Simulation summary

## Mo36Si54C10 in the amorphous state, melted and then quenched
r2SCAN on PBEsol geometries results
remark: some light atoms bonded to each other; a learned potential made the glass
approximate Mo share of the PDOS at E_F: 86 %
approximate Si share of the PDOS at E_F: 11 %
approximate C share of the PDOS at E_F: 3 %

## CuAl2 (space group I4/mcm), randomly placed Sn atoms on Al sites, 24.8 per 100 lattice sites, or 37% of the Al sites
r2SCAN on PBEsol geometries results
approximate Cu share of the projected DOS at the Fermi level: 38 %
approximate Al share of the projected DOS at the Fermi level: 20 %
approximate Sn share of the projected DOS at the Fermi level: 42 %

## Ti45W30N25 in the amorphous state, melted and then quenched
r2SCAN on PBEsol geometries results
remark: its elements have begun to separate, so it may depend on the cell's size; a learned potential made the glass
approximate Ti share of the PDOS at E_F: 59 %
approximate W share of the PDOS at E_F: 38 %
approximate N share of the PDOS at E_F: 3 %

## iridium (space group Fm-3m), Ti randomly substituted for Ir, N_defects/N_sites = 12.0/100
r2SCAN on PBEsol geometries results
approximate Ir share of the projected DOS at the Fermi level: 92 %
approximate Ti share of the projected DOS at the Fermi level: 8 %

## Ti30Si45O25 in the amorphous state, melted and then quenched
r2SCAN on PBEsol geometries results
remark: its elements have begun to separate, so it may depend on the cell's size; a learned potential made the glass
approximate Ti share of the PDOS at E_F: 81 %
approximate Si share of the PDOS at E_F: 14 %
approximate O share of the PDOS at E_F: 5 %

## Ta (space group Im-3m), randomly placed Ru atoms on Ta sites, 3.0 per 100 lattice sites
r2SCAN on PBEsol geometries results
approximate Ta share of the projected DOS at the Fermi level: 98 %
approximate Ru share of the projected DOS at the Fermi level: 2 %

## wolfram (space group Im-3m), Ti randomly substituted for W, N_defects/N_sites = 6.0/100
r2SCAN on PBEsol geometries results
approximate W share of the projected DOS at the Fermi level: 93 %
approximate Ti share of the projected DOS at the Fermi level: 7 %

## Ti54Si36O10 in the amorphous state, melted and then quenched
r2SCAN on PBEsol geometries results
remark: a learned potential made the glass
approximate Ti share of the PDOS at E_F: 94 %
approximate Si share of the PDOS at E_F: 4 %
approximate O share of the PDOS at E_F: 1 %

## Ta54N36O10 in the amorphous state, melted and then quenched
r2SCAN on PBEsol geometries results
remark: a learned potential made the glass
approximate Ta share of the PDOS at E_F: 91 %
approximate N share of the PDOS at E_F: 7 %
approximate O share of the PDOS at E_F: 2 %

## Ta72Ti18N10 in the amorphous state, melted and then quenched
r2SCAN on PBEsol geometries results
remark: a learned potential made the glass
approximate Ta share of the PDOS at E_F: 78 %
approximate Ti share of the PDOS at E_F: 22 %
approximate N share of the PDOS at E_F: 1 %

## amorphous Ta72C18N10, melt-quenched
r2SCAN on PBEsol geometries results
remark: a learned potential made the glass
approximate Ta share of the PDOS at E_F: 96 %
approximate C share of the PDOS at E_F: 3 %
approximate N share of the PDOS at E_F: 2 %

## Ti36Al24N40 in the amorphous state, melted and then quenched
r2SCAN on PBEsol geometries results
remark: a learned potential made the glass
approximate Ti share of the PDOS at E_F: 87 %
approximate Al share of the PDOS at E_F: 4 %
approximate N share of the PDOS at E_F: 9 %

## Ta36Al24C40 in the amorphous state, melted and then quenched
r2SCAN on PBEsol geometries results
remark: some light atoms bonded to each other; a learned potential made the glass
approximate Ta share of the PDOS at E_F: 80 %
approximate Al share of the PDOS at E_F: 5 %
approximate C share of the PDOS at E_F: 14 %

## Ta36Ti24N40 in the amorphous state, melted and then quenched
r2SCAN on PBEsol geometries results
remark: one sample is partly crystalline; a learned potential made the glass
approximate Ta share of the PDOS at E_F: 53 %
approximate Ti share of the PDOS at E_F: 40 %
approximate N share of the PDOS at E_F: 7 %

## Ti36Al54O10 in the amorphous state, melted and then quenched
r2SCAN on PBEsol geometries results
remark: a learned potential made the glass
approximate Ti share of the PDOS at E_F: 89 %
approximate Al share of the PDOS at E_F: 9 %
approximate O share of the PDOS at E_F: 2 %

## Cu (space group Fm-3m), randomly placed Ge atoms on Cu sites, 12.0 per 100 lattice sites
r2SCAN on PBEsol geometries results
approximate Cu share of the projected DOS at the Fermi level: 88 %
approximate Ge share of the projected DOS at the Fermi level: 12 %

## HfN (space group Fm-3m), randomly placed Cu atoms on Hf sites, 2.9 per 100 lattice sites, or 6% of the Hf sites
r2SCAN on PBEsol geometries results
approximate Hf share of the projected DOS at the Fermi level: 81 %
approximate N share of the projected DOS at the Fermi level: 17 %
approximate Cu share of the projected DOS at the Fermi level: 2 %

## amorphous Mo60Si15C25, melt-quenched
r2SCAN on PBEsol geometries results
remark: some light atoms bonded to each other; a learned potential made the glass
approximate Mo share of the PDOS at E_F: 95 %
approximate Si share of the PDOS at E_F: 2 %
approximate C share of the PDOS at E_F: 4 %

## Ti36Si54C10 in the amorphous state, melted and then quenched
r2SCAN on PBEsol geometries results
remark: some light atoms bonded to each other; a learned potential made the glass
approximate Ti share of the PDOS at E_F: 83 %
approximate Si share of the PDOS at E_F: 15 %
approximate C share of the PDOS at E_F: 2 %

## amorphous Mo54Si36N10, melt-quenched
r2SCAN on PBEsol geometries results
remark: a learned potential made the glass
approximate Mo share of the PDOS at E_F: 94 %
approximate Si share of the PDOS at E_F: 4 %
approximate N share of the PDOS at E_F: 2 %

## nickel monosilicide (space group Pnma), W randomly substituted for Ni, 3.1 defects per 100 lattice sites, i.e. 6% of the Ni sublattice
r2SCAN on PBEsol geometries results
approximate Ni share of the projected DOS at the Fermi level: 73 %
approximate Si share of the projected DOS at the Fermi level: 17 %
approximate W share of the projected DOS at the Fermi level: 10 %

## Ti54Al36O10 in the amorphous state, melted and then quenched
r2SCAN on PBEsol geometries results
remark: a learned potential made the glass
approximate Ti share of the PDOS at E_F: 96 %
approximate Al share of the PDOS at E_F: 3 %
approximate O share of the PDOS at E_F: 1 %

## Ru36W54C10 in the amorphous state, melted and then quenched
r2SCAN on PBEsol geometries results
remark: a learned potential made the glass
approximate Ru share of the PDOS at E_F: 45 %
approximate W share of the PDOS at E_F: 54 %
approximate C share of the PDOS at E_F: 1 %

## amorphous Ta45Ti30N25, melt-quenched
r2SCAN on PBEsol geometries results
remark: a learned potential made the glass
approximate Ta share of the PDOS at E_F: 55 %
approximate Ti share of the PDOS at E_F: 42 %
approximate N share of the PDOS at E_F: 3 %